Formula  Space group  System  Functional  Remark  Result
orthorhombic Al₂Sn  Immm  -  r2SCAN+D3(BJ)  -  density of states within about 0.2 eV of the Fermi level 0.421 states/eV per atom; mean Fermi velocity 14.83 10⁵ m/s
hexagonal Rh₃LuB₂  P6/mmm  -  PW91  -  density of states within about 0.2 eV of the Fermi level 0.376 states/eV per atom
TaSiGe2  R3m  -  PBEsol  -  density of states within about 0.2 eV of the Fermi level 0.655 states/eV per atom; mean Fermi velocity 2.914 10⁵ m/s
NiBi  Fm-3m  -  PBEsol  -  density of states within about 0.2 eV of the Fermi level 0.644 states/eV per atom; mean Fermi velocity 8.495 10⁵ m/s
monoclinic W₂MoGeSi₅  Cm  -  LDA  -  density of states within about 0.2 eV of the Fermi level 0.106 states/eV per atom
monoclinic W₂NbTaC₄  P2/m  (100) biaxial strain, ε = -1%  r²SCAN  -  density of states within about 0.2 eV of the Fermi level 0.378 states/eV per atom; energy relative to the unstrained cell 4.150 meV/atom; mean in-plane stress, positive in tension -6.182 GPa
tetragonal Sn₂P  I4₁/amd  -  PBEsol  -  density of states within about 0.2 eV of the Fermi level 0.370 states/eV per atom
orthorhombic NiFeB₂  Amm2  -  PBEsol  -  density of states within about 0.2 eV of the Fermi level 0.458 states/eV per atom; mean Fermi velocity 3.003 10⁵ m/s; spin polarisation near the Fermi level 5.80 %; largest spin moment on one atom 0.939 μB
Ge3C  P-4m2  -  revPBE  doubtful  density of states within about 0.2 eV of the Fermi level 0.105 states/eV per atom
trigonal Ga₃NPAs  P3m1  lattice parameters set to Al₃NPAs values  LDA  -  density of states within about 0.2 eV of the Fermi level 0.088 states/eV per atom
tetragonal Nb₂BiNaO₆  P4/mmm  pressure: 10 GPa  PBE  -  density of states within about 0.2 eV of the Fermi level 0.380 states/eV per atom
monoclinic PbMgLi₄O₄  C2/m  -  r²SCAN  -  density of states within about 0.2 eV of the Fermi level 0.108 states/eV per atom
InBNBi  Cm  -  rev-vdW-DF2  -  density of states within about 0.2 eV of the Fermi level 0.335 states/eV per atom; mean Fermi velocity 6.863 10⁵ m/s
rhombohedral Nb₃VN₄  R3̄m  pressure: 5 GPa  PBE  -  density of states within about 0.2 eV of the Fermi level 0.571 states/eV per atom
tetragonal Zr₄CBi₄  I4/mmm  -  SCAN  -  density of states within about 0.2 eV of the Fermi level 0.816 states/eV per atom
tetragonal NiCoGeSi  P4mm  lattice parameters set to PtNiGeSi values  PBE  -  density of states within about 0.2 eV of the Fermi level 0.640 states/eV per atom; mean Fermi velocity 2.502 10⁵ m/s; largest spin moment on one atom 0.437 μB